We ran HISS on a (010)-oriented monoclinic Cs2SrZn2S4 surface in C2/m, no. 12 (8.1 Å thick film) and found that its theoretical band gap is 2.86 eV.

When TaMn2Co3 in Cmmm is calculated with PBEsol+SOC, the theoretical band gap is 0.00 eV.

We ran r2SCAN+SOC on the (10-10) surface of RhAl2 in P-62m (12.3 Å film) and found that its theoretical band gap is 0.00 eV.

When a (001)-oriented monoclinic CsTeSe3 surface in P21/c, no. 14 (13.1 Å thick film) is calculated with hybrid DFT (HSE06), the theoretical band gap is 1.34 eV.